DFT results

Task: estimate the LC-ωPBE-D3(BJ)/SMD//B3LYP-D4 result for the aqueous cleavage of the Si-N bond of Si(OSi(OH)3)(OH)2-NHSiH3 (a cluster model of nitride with silica on it) by OH⁻ with N(CH3)4⁺ (3 further explicit waters, etchant at 1 mol/L, its parts already together, associative path) (remark: this method missed its lab check; the change with temperature is unreliable; ωB97M-V's Si-N barriers are far below those from measured etch rates).
Answer: common logarithm of the transition-state theory (TST) rate per bond per second with 1 molar pre-associated etchant at 80 °C 5.2

Q: What does PBE0-D3(BJ)/SMD//B3LYP-D4 give for the oxidation of the silicon model compound SiH(SiH3)2–H at the Si–H bond with HO2⁻ in water (explicit solvation by 4 extra waters, 1 molar etchant, oxidation in more than one elementary step) (remark: this method missed its lab check; the change with temperature is unreliable)?
A: The log10(k_Eyring/s⁻¹) per bond at 80 °C with 1 mol/L etchant is 1.2.

Q: What does r2SCAN-D4/SMD//B3LYP-D4 give for Si–O bond hydrolysis of Si(OH)3-OH in water (+2 explicit H2O, pure H2O, associative) (remark: this method missed its lab check; the change with temperature is unreliable)?
A: The common logarithm of the transition-state theory (TST) rate per bond per second in pure water at 80 °C is -0.9 and the common logarithm of the transition-state theory (TST) rate per bond per second in pure water at 160 °C is -0.2.

Task: estimate the ωB97M-V/C-PCM//B3LYP-D4 result for Si–Ge bond cleavage in Si(GeH3)(OH)2-GeH3 (a cluster model of SiGe) by F⁻ in aqueous solution (no added explicit waters, c(etchant) = 1 mol dm⁻³, via an associative pathway) (remark: this method missed its lab check; the change with temperature is unreliable; with so few waters the barrier may be far off; ωB97M-V's barriers for Ge and SiGe are far above those from measured etch rates).
Answer: log10(k_Eyring/s⁻¹) per bond at 80 °C with 1 mol/L etchant 10.2

Task: estimate the ωB97M-V/C-PCM//B3LYP-D4 result for the Si-O hydrolysis step in acidic wet etching of SiGe (modeled by the SiH(GeH3)2-OH cluster) with aqueous H3O⁺ (associative pathway, 3 additional explicit waters, etchant concentration 1 mol/L) (remark: this method missed its lab check; the change with temperature is unreliable; probably too high, as the hydronium must stay beside the bond).
Answer: log10(k_Eyring/s⁻¹) per bond at 80 °C with 1 mol/L etchant 3.5 and log10(k_Eyring/s⁻¹) per bond at 160 °C with 1 mol/L etchant 3.5

Task: estimate the PBE0-D3(BJ)/SMD//B3LYP-D4 result for H3PO4/H3O⁺ etching of the Si–O bond of Si(OH)2–O in the cyclic cluster Si(OH)2O(SiH2O)2 modelling strained SiO2, in aqueous solution (with 3 extra water molecules treated explicitly, 1 mol L⁻¹ preassembled etchant, via an associative pathway) (remark: this method missed its lab check; the change with temperature is unreliable).
Answer: common logarithm of the transition-state theory (TST) rate per bond per second with 1 molar pre-associated etchant at 80 °C 1.5 and common logarithm of the transition-state theory (TST) rate per bond per second with 1 molar pre-associated etchant at 160 °C 1.6

Task: estimate the LC-ωPBE-D3(BJ)/SMD//B3LYP-D4 result for Si–Si hydrolysis of SiF3-SiH3 (silicon cluster model, aqueous, NH3-assisted) (associative pathway, 3 additional explicit waters, etchant concentration 1 mol/L) (remark: this method missed its lab check; the change with temperature is unreliable).
Answer: log10(k_Eyring/s⁻¹) per bond at 80 °C with 1 mol/L etchant -0.5

Task: estimate the LC-ωPBE-D3(BJ)/SMD//B3LYP-D4 result for the aqueous oxidation of the Ge-Ge bond of GeH2(OH)-GeH3 (a cluster model of germanium) by H2SO5 (3 further explicit waters, etchant at 1 mol/L, its parts already together, multistep oxidation) (remark: this method missed its lab check; the change with temperature is unreliable; B3LYP-D4 and ωB97M-V disagree, so the saddle may be misplaced; ωB97M-V's barriers for Ge and SiGe are far above those from measured etch rates).
Answer: common logarithm of the transition-state theory (TST) rate per bond per second with 1 molar pre-associated etchant at 80 °C -8.9 and common logarithm of the transition-state theory (TST) rate per bond per second with 1 molar pre-associated etchant at 130 °C -7.2

Q: What does r2SCAN-D4/SMD//B3LYP-D4 give for H2F3⁻-mediated Si–N bond breaking in the Si(OH)3-NHSi(OH)3 cluster model of silicon nitride in water (associative pathway, 3 additional explicit waters, etchant concentration 1 mol/L) (remark: this method missed its lab check; the change with temperature is unreliable; ωB97M-V's Si-N barriers are far below those from measured etch rates)?
A: The log10(k_Eyring/s⁻¹) per bond at 80 °C with 1 mol/L etchant is 7.2.

Q: What does LC-ωPBE-D3(BJ)/SMD//B3LYP-D4 give for H3O⁺-assisted hydrolysis of Si(OH)3–CH3 (a cluster mimicking low-k organosilica) at the Si–C bond in water (without additional explicit water molecules, etchant 1 mol L⁻¹, direct path (no adduct)) (remark: this method missed its lab check; the change with temperature is unreliable; a structure keeps a stray imaginary mode; with so few waters the barrier may be far off)?
A: The log10(k_Eyring/s⁻¹) per bond at 80 °C with 1 mol/L etchant is -6.2 and the log10(k_Eyring/s⁻¹) per bond at 160 °C with 1 mol/L etchant is -3.2.

Task: estimate the r2SCAN-D4/SMD//B3LYP-D4 result for the aqueous oxidation of the Si-Ge bond of SiH2(OH)-GeH3 (a cluster model of SiGe) by peracetic acid with HF (3 further explicit waters, etchant at 1 mol/L, its parts already together, multistep oxidation) (remark: this method missed its lab check; the change with temperature is unreliable; ωB97M-V's barriers for Ge and SiGe are far above those from measured etch rates).
Answer: common logarithm of the transition-state theory (TST) rate per bond per second with 1 molar pre-associated etchant at 80 °C 1.8

Task: estimate the LC-ωPBE-D3(BJ)/SMD//B3LYP-D4 result for the In-N hydrolysis step in acidic wet etching of InN (modeled by the In(OH)2(H2O)-NH2 cluster) with aqueous H3O⁺ (1 M etchant, +3 explicit H2O, hydrolytic cleavage) (remark: this method missed its lab check; the change with temperature is unreliable; the metal has fewer neighbors than in many solids, so may react far more easily than its film; the metal may hold too few waters; ωB97M-V's barriers on metals are below measured ones).
Answer: log10(k_Eyring/s⁻¹) per bond at 80 °C with 1 mol/L etchant 4.2 and log10(k_Eyring/s⁻¹) per bond at 160 °C with 1 mol/L etchant 5.8

Task: estimate the PBE0-D3(BJ)/SMD//B3LYP-D4 result for the aqueous oxidation of the Ge-Ge bond of GeH(OH)2-GeH3 (a cluster model of germanium) by H2SO5 (3 further explicit waters, etchant at 1 mol/L, its parts already together, multistep oxidation) (remark: this method missed its lab check; the change with temperature is unreliable; B3LYP-D4 and ωB97M-V disagree, so the saddle may be misplaced; ωB97M-V's barriers for Ge and SiGe are far above those from measured etch rates).
Answer: common logarithm of the transition-state theory (TST) rate per bond per second with 1 molar pre-associated etchant at 80 °C -0.2 and common logarithm of the transition-state theory (TST) rate per bond per second with 1 molar pre-associated etchant at 130 °C 0.1

Task: estimate the LC-ωPBE-D3(BJ)/SMD//B3LYP-D4 result for the Ti–O scission reaction between H3PO4 and a water-solvated titanium silicate cluster (Ti(OH)3-OSi(OH)3) (3 extra explicit H2O, [etchant] = 1 M, incoming ligand coordinates to the metal first) (remark: this method missed its lab check; the change with temperature is unreliable; the metal has fewer neighbors than in many solids, so may react far more easily than its film; the metal may hold too few waters; ωB97M-V's barriers on metals are below measured ones; forms with a further bridge, which can be much lower, were left out).
Answer: log10(k_Eyring/s⁻¹) per bond at 80 °C with 1 mol/L etchant 6.5

Task: estimate the ωB97M-V/C-PCM//B3LYP-D4 result for breaking of the In–O bond in the In2O3 model compound In(OH)2(H2O)-OIn(OH)2(H2O) by the HO2⁻ ion (its O–O bond remaining unbroken) under aqueous conditions (3 extra explicit H2O, [etchant] = 1 M, incoming ligand coordinates to the metal first) (remark: this method missed its lab check; the change with temperature is unreliable; the metal has fewer neighbors than in many solids, so may react far more easily than its film; the metal may hold too few waters; ωB97M-V's barriers on metals are below measured ones; forms with a further bridge, which can be much lower, were left out).
Answer: log10(k_Eyring/s⁻¹) per bond at 80 °C with 1 mol/L etchant 6.4

Q: What does ωB97M-V/C-PCM//B3LYP-D4 give for the aqueous cleavage of the Zn-O bond of Zn(OH)(H2O)2-OZn(OH)(H2O)2 (a cluster model of an oxide of In, Ga, Zn or Sn, such as IGZO or ITO) by HO2⁻ (keeping its O-O bond) (3 extra explicit H2O, [etchant] = 1 M, incoming ligand coordinates to the metal first) (remark: this method missed its lab check; the change with temperature is unreliable; the metal has fewer neighbors than in many solids, so may react far more easily than its film; the metal may hold too few waters; ωB97M-V's barriers on metals are below measured ones; forms with a further bridge, which can be much lower, were left out)?
A: The log10(k_Eyring/s⁻¹) per bond at 80 °C with 1 mol/L etchant is 7.2.

Q: What does ωB97M-V/C-PCM//B3LYP-D4 give for the aqueous cleavage of the Zn-O bond of Zn(OH)(H2O)2-OZn(OH)(H2O)2 (a cluster model of an oxide of In, Ga, Zn or Sn, such as IGZO or ITO) by acid hydrolysis with H3O⁺ (1 M etchant, +3 explicit H2O, hydrolytic cleavage) (remark: this method missed its lab check; the change with temperature is unreliable; the metal has fewer neighbors than in many solids, so may react far more easily than its film; the metal may hold too few waters; ωB97M-V's barriers on metals are below measured ones; forms with a further bridge, which can be much lower, were left out)?
A: The log10(k_Eyring/s⁻¹) per bond at 80 °C with 1 mol/L etchant is 7.8 and the log10(k_Eyring/s⁻¹) per bond at 160 °C with 1 mol/L etchant is 8.4.

Task: estimate the r2SCAN-D4/SMD//B3LYP-D4 result for the aqueous reaction between HF and SiF3-CH2Si(OH)3 (a cluster analogue of SiC or SiCO) that breaks the Si–C linkage (associative pathway, 3 additional explicit waters, etchant concentration 1 mol/L) (remark: this method missed its lab check; the change with temperature is unreliable).
Answer: log10(k_Eyring/s⁻¹) per bond at 80 °C with 1 mol/L etchant -6.1

Task: estimate the PBE0-D3(BJ)/SMD//B3LYP-D4 result for wet-chemical oxidation of the Ge-H bond in GeH3-H with an aqueous H2SO5 solution (3 extra explicit H2O, preassociated etchant at 1 mol/L, concerted oxidation) (remark: this method missed its lab check; the change with temperature is unreliable; B3LYP-D4 and ωB97M-V disagree, so the saddle may be misplaced; ωB97M-V's barriers for Ge and SiGe are far above those from measured etch rates).
Answer: common logarithm of the transition-state theory (TST) rate per bond per second with 1 molar pre-associated etchant at 80 °C -2.5 and common logarithm of the transition-state theory (TST) rate per bond per second with 1 molar pre-associated etchant at 130 °C -1.4

Task: estimate the r2SCAN-D4/SMD//B3LYP-D4 result for Si–N bond cleavage in the silicon nitride cluster model Si(OH)F2-NHSiH3 by HF with H3PO4 in aqueous solution (with 3 extra water molecules treated explicitly, 1 mol L⁻¹ preassembled etchant, via an associative pathway) (remark: this method missed its lab check; the change with temperature is unreliable; ωB97M-V's Si-N barriers are far below those from measured etch rates).
Answer: common logarithm of the transition-state theory (TST) rate per bond per second with 1 molar pre-associated etchant at 80 °C 7.0 and common logarithm of the transition-state theory (TST) rate per bond per second with 1 molar pre-associated etchant at 160 °C 6.2

Q: What does ωB97M-V/C-PCM//B3LYP-D4 give for the reaction of H3PO4 with Ge(OH)F2–OSiH3 (model compound for oxidized SiGe) that cleaves the Ge–O linkage in aqueous solution (associative pathway, 3 additional explicit waters, etchant concentration 1 mol/L) (remark: this method missed its lab check; the change with temperature is unreliable)?
A: The log10(k_Eyring/s⁻¹) per bond at 80 °C with 1 mol/L etchant is 7.9 and the log10(k_Eyring/s⁻¹) per bond at 160 °C with 1 mol/L etchant is 6.9.

Task: estimate the PBE0-D3(BJ)/SMD//B3LYP-D4 result for the wet-etch reaction in which liquid water breaks the Ge-Ge bond of germanium modeled as a Ge(GeH3)(OH)2-GeH3 cluster (+4 explicit H2O, pure H2O, associative) (remark: this method missed its lab check; the change with temperature is unreliable; ωB97M-V's barriers for Ge and SiGe are far above those from measured etch rates).
Answer: common logarithm of the transition-state theory (TST) rate per bond per second in pure water at 80 °C -7.7 and common logarithm of the transition-state theory (TST) rate per bond per second in pure water at 160 °C -5.8

Task: estimate the r2SCAN-D4/SMD//B3LYP-D4 result for the aqueous cleavage of the Si-O bond of SiF-O at a corner of the cage Si4O6, whose other corners bear H (a cluster model of SiO2) by F⁻ (3 further explicit waters, etchant at 1 mol/L, associative path) (remark: this method missed its lab check; the change with temperature is unreliable).
Answer: log10(k_Eyring/s⁻¹) per bond at 80 °C with 1 mol/L etchant 6.5

Q: What does ωB97M-V/C-PCM//B3LYP-D4 give for Si–O bond cleavage in Si(OSiH3)(OH)2-OSiH3 (a cluster model of SiO2) by F⁻ in aqueous solution (associative pathway, 2 additional explicit waters, etchant concentration 1 mol/L) (remark: this method missed its lab check; the change with temperature is unreliable)?
A: The log10(k_Eyring/s⁻¹) per bond at 80 °C with 1 mol/L etchant is 4.6.